Simulation summary

aqueous conversion of [Bi(C2H5O7P2)(H2O)4] (roughly pentagonal bipyramidal, singlet, ligand bound by 1 alcohol O and 2 phosphoryl O, protonated at phosphoryl O ×2) to [Bi(C2H5O7P2)(H2O)3] (square pyramidal, singlet, ligand bound by 2 phosphoryl O, protonated at alcohol O and phosphoryl O), balanced by liquid water; ligand, in any protonation state: 1-hydroxyethane-1,1-diphosphonate
functional: PBE0-D3(BJ)/SMD//B3LYP-D4 with no outer waters
remark: not checked against measurements
standard Gibbs energy change at 25 °C: 3.0 kJ/mol

the aqueous conversion of [WF3(OH)2(H2O)]⁻ (octahedral, triplet) to [WF3(OH)2]⁻ (trigonal bipyramidal, triplet), balanced by liquid water
functional: r²SCAN-D4/SMD//B3LYP-D4 with no outer waters
remark: not checked against measurements; a species may have a lower form
standard Gibbs energy change at 25 °C: 14.7 kJ/mol

aqueous conversion of [Fe(C4H5O6)(H2O)4]⁺ (octahedral, quintet, ligand bound by 1 alcohol OH and 1 carboxyl O, protonated at alcohol O, carboxyl O and coordinated alcohol O) to [Fe(C4H5O6)(H2O)3]⁺ (octahedral, quintet, ligand bound by 1 alcohol OH and 2 carboxyl O, protonated at alcohol O, carboxyl O and coordinated alcohol O), balanced by liquid water; ligand, in any protonation state: L-tartrate
functional: ωB97M-V/SMD//B3LYP-D4 with no outer waters
remark: not checked against measurements
standard Gibbs energy change at 25 °C: 8.8 kJ/mol

the aqueous conversion of [Cd(C2O4)2(H2O)2]²⁻ (distorted octahedral, singlet, ligand bound by 4 carboxyl O) to [Cd(C2O4)2(H2O)]²⁻ (trigonal bipyramidal, singlet, ligand bound by 4 carboxyl O), balanced by liquid water; ligand, in any protonation state: oxalate
functional: PBE0-D3(BJ)/SMD//B3LYP-D4 with no outer waters
remark: not checked against measurements
standard Gibbs energy change at 25 °C: -4.7 kJ/mol

aqueous conversion of [Ga(C7H4O3)(H2O)4]⁺ (octahedral, singlet, ligand bound by 1 carboxyl O and 1 phenolic O) to [Ga(C7H5O3)(OH)(H2O)4]⁺ (octahedral, singlet, ligand bound by 1 carboxyl O, protonated at phenolic O), balanced by liquid water; ligand, in any protonation state: salicylate
functional: LC-ωPBE-D3(BJ)/SMD//B3LYP-D4 with no outer waters
remark: not checked against measurements
standard Gibbs energy change at 25 °C: 25.7 kJ/mol

aqueous conversion of [Sn(C6H4O7)(H2O)]²⁻ (distorted seesaw, singlet, ligand bound by 1 alcohol O and 2 carboxyl O) to [Sn(C6H4O7)]²⁻ (trigonal pyramidal, singlet, ligand bound by 1 alcohol O and 2 carboxyl O), balanced by liquid water; ligand, in any protonation state: citrate
functional: r²SCAN-D4/SMD//B3LYP-D4 with no outer waters
remark: not checked against measurements
standard Gibbs energy change at 25 °C: 16.4 kJ/mol

aqueous conversion of [Hf(C2O4)2(OH)2(H2O)]²⁻ (pentagonal bipyramidal, singlet, ligand bound by 4 carboxyl O) to [Hf(C2O4)2(OH)2]²⁻ (octahedral, singlet, ligand bound by 4 carboxyl O), balanced by liquid water; ligand, in any protonation state: oxalate
functional: r²SCAN-D4/SMD//B3LYP-D4 with no outer waters
remark: not checked against measurements
standard Gibbs energy change at 25 °C: -1.8 kJ/mol

aqueous conversion of [SnI(H2O)5]⁺ (pentagonal pyramidal, singlet) to [SnI(H2O)3]⁺ (seesaw, singlet), reaction balanced with liquid water
functional: ωB97M-V/SMD//B3LYP-D4 with 12 explicit outer waters and a learned potential's vibrations
remark: not checked against measurements; unsure by about 10 kJ/mol
standard Gibbs energy change at 25 °C: 1.0 kJ/mol